We ran r2SCAN+rVV10 on one Kr atom in non-crystalline SiCN hydrogenated to 21 at.% H (cell formula Si₄₆N₃₂C₂₆H₂₈) (lowest-energy solute site in one amorphous cell, centred 1.69 Å from the nearest atom of the solute-free host, minimum solute–host separation r(Kr–H) = 2.55 Å) (remark: not checked against measurements; the glass is a bond-switching model; bonds of the glass change; counted from a lower form of the glass) and found that its solution energy (relative to the free gas, negative if bound) is -0.27 eV and its zero-point energy (ZPE) contribution to the energy of solution is 0.01 eV.

We ran r2SCAN+rVV10 on one H2 molecule in amorphous silicon oxycarbide with 9% C and no H (modelled as Si42C10O64) (at one cell's lowest site, centred 2.92 Å from the nearest atom of the undisturbed glass, closest contact H to O 2.63 Å) (remark: not checked against measurements; the glass is a bond-switching model) and found that its solution energy (relative to the free gas, negative if bound) is -0.12 eV and its zero-point energy (ZPE) contribution to the energy of solution is 0.07 eV.

When one H2O molecule in a-C:H with a hydrogen content of 36 at.% (simulation cell C₉₆H₅₄) (min.-energy site, 1 cell, d(center–nearest atom) = 2.55 Å in pristine glass, min. contact d(H···H) = 2.18 Å) is calculated with PBE0-D3(BJ) on r2SCAN+rVV10 geometries (remark: not checked against measurements; the glass is a bond-switching model; for the intact gas, which may also react with the glass), the solution energy (relative to the free gas, negative if bound) is -0.49 eV.

We ran RPBE on r2SCAN geometries on Hf_Al in copper dialuminide (CuAl₂) [#140] (remark: not checked against measurements) and found that its dissolution energy of Hf with elemental bulk Hf and Al as reference states is -0.33 eV.

When Cl bound to the Al vacancy in titanium trialuminide (TiAl₃) [#139] (lowest-energy Al site, Cl coordinated by 4 Ti and 8 Al, vacancy formation energy included, Cl from HCl releasing H₂, Al referenced to the pure element) is calculated with r2SCAN+rVV10 on rescaled r2SCAN geometries (remark: not checked against measurements), the solution energy E_sol excluding zero-point energy is 2.09 eV and the dissolution energy with r2SCAN zero-point correction is 2.08 eV.

When Ta_Ti in dititanium nitride (Ti₂N) [#136] is calculated with PBEsol on r2SCAN geometries (remark: not checked against measurements), the dissolution energy of Ta with elemental bulk Ta and Ti as reference states is 0.66 eV.

When one triplet O2 molecule in amorphous hydrogenated silicon nitride (SiN:H) with 20 atomic percent hydrogen (simulation cell Si₄₄N₆₂H₂₆) (lowest-energy solute site in one amorphous cell, centred 2.2 Å from the nearest atom of the solute-free host, minimum solute–host separation r(O–H) = 2.39 Å) is calculated with PBE0-D3(BJ) on r2SCAN+rVV10 geometries (remark: not checked against measurements; the glass is a bond-switching model; the search can miss sites where the gas takes an electron or reacts), the solution energy (relative to the free gas, negative if bound) is 0.07 eV.

We ran optB86b-vdW on r2SCAN geometries on Ag on C's site in Ti2AlC [P63/mmc] (remark: not checked against measurements) and found that its defect formation energy of dissolved Ag, carbon chemical potential from diamond, Ag from its bulk is 4.44 eV.

We ran RPBE on rescaled r2SCAN geometries on B at a vacancy trap site in elemental rhodium (Rh) [#225] (B with 5 Rh neighbors, incl. vacancy formation, μ_B from α-rhombohedral B) (remark: not checked against measurements) and found that its solution energy E_sol excluding zero-point energy is 0.96 eV.

When one H2 molecule in SiO₂ (amorphous, densified) (lowest-energy solute site in one amorphous cell, centred 2.76 Å from the nearest atom of the solute-free host, minimum solute–host separation r(H–O) = 2.47 Å) is calculated with rev-vdW-DF2 on r2SCAN+rVV10 geometries (remark: not checked against measurements; the glass is a bond-switching model), the solution energy (relative to the free gas, negative if bound) is -0.07 eV.

We ran PBEsol on rescaled r2SCAN geometries on O trapped at a vacancy of Ta in TaN [P-6m2] (O next to 2 Ta and 4 N, including the vacancy's formation, O taken from H2O with release of H2, removed Ta referred to the pure element) (remark: not checked against measurements) and found that its solution energy E_sol excluding zero-point energy is 5.45 eV and its dissolution energy with r2SCAN zero-point correction is 5.27 eV.

We ran DD-PBE0 on r2SCAN geometries on zinc interstitial in amorphous AlN (q = 0, ensemble mean over amorphous models, lowest-energy site in each) (remark: not checked against measurements; a learned potential made the glass) and found that its solution energy relative to a free Zn atom is 0.28 eV.

When Li_Al in nickel monoaluminide (NiAl) [#221] (Δμ_i ≤ 0 and vacancy E_f ≥ 0 as the only bounds on the rich limits, no limits from other compounds) is calculated with optB86b-vdW on r2SCAN geometries (remark: not checked against measurements), the defect formation energy of dissolved Li, Ni-rich chemical potentials, bulk Li reference is -0.37 eV and the defect formation energy of dissolved Li, Al-rich chemical potentials, bulk Li reference is 0.69 eV.

We ran HSE06 on r2SCAN geometries on rhodium interstitial in amorphous HfSiO₄ (+1 charge state, Fermi level at the middle of the gap, averaged over supercells using the most stable site in each) (remark: not checked against measurements; a learned potential made the glass) and found that its solution energy relative to a free Rh atom is -2.76 eV.

When an extra lanthanum atom in H-free silicon oxycarbide glass containing 9% C (+3 charge state, Fermi level at the middle of the gap, averaged over supercells using the most stable site in each) is calculated with HSE06 on r2SCAN geometries (remark: not checked against measurements; the glass is a bond-switching model), the solution energy relative to a free La atom is -4.57 eV.

We ran PBEsol on r2SCAN geometries on copper interstitial in amorphous Ge₂As₃Se₅ (+2 charge state, Fermi level at the middle of the gap, averaged over supercells using the most stable site in each) (remark: not checked against measurements; a learned potential made the glass; the guest binds to a flaw of the glass in some cells; charge or spin leaves the guest in some cells) and found that its E_sol (ref. bulk Cu) is 0.93 eV and its solution energy relative to a free Cu atom is -3.14 eV.